Computed values

Task: estimate the r2SCAN with HSE06 band edges result for a sodium/AlGaSb2(110) Schottky junction (remark: this method failed a lab check: a barrier's change between two contacts on one III–V crystal; this method failed a lab check: a barrier's change between two nitrides or other such compounds on Si or Ge).
Answer: electron barrier 0.175 eV and hole barrier 0.673 eV

Task: estimate the r2SCAN+rVV10 with HSE06 band edges result for Fd-3m LiGa(100) on I-42m Cu2CdSiTe4(001) (remark: this method failed a lab check: a barrier's change between two metals on one substrate).
Answer: electron barrier 0.447 eV and hole barrier 0.693 eV

Q: What does r2SCAN+rVV10 with HSE06 band edges give for fcc silver(100) on half-Heusler ZrCoBi(100) (remark: this method failed a lab check: a barrier's change between two metals on one substrate)?
A: The electron barrier is 0.605 eV and the hole barrier is 0.690 eV.

Task: estimate the r2SCAN+rVV10 with HSE06 band edges result for fcc silver(100) on orthorhombic antimony trisulfide (100) (remark: this method failed a lab check: a barrier's change between two metals on one substrate).
Answer: electron barrier 0.312 eV and hole barrier 1.47 eV

Task: estimate the r2SCAN+rVV10 with HSE06 band edges result for single-layer titanium trisulfide contacted by tantalum nitride (110) (remark: the sheet didn't stay whole; this method failed a lab check: a barrier's change between two contacts, against spectra).
Answer: electron barrier 0.0217 eV and hole barrier 1.09 eV

Q: What does r2SCAN+rVV10 with HSE06 band edges give for Pnma PdSi(111) on Fm-3m CaO(100), fit 2 (remark: this method failed a lab check: a barrier's change between two metals on one substrate)?
A: The electron barrier is 1.76 eV and the hole barrier is 3.55 eV.

Q: What does r2SCAN+rVV10 with HSE06 band edges give for fcc platinum(100) on orthorhombic dicalcium silicate (100) (remark: this method failed a lab check: a barrier's change between two metals on one substrate)?
A: The electron barrier is 3.25 eV and the hole barrier is 2.68 eV.

Q: What does r2SCAN+rVV10 with HSE06 band edges give for hexagonal zirconium(0001) on cubic lithium selenide (111) (remark: this method failed a lab check: a barrier's change between two metals on one substrate)?
A: The electron barrier is 0.643 eV and the hole barrier is 3.03 eV.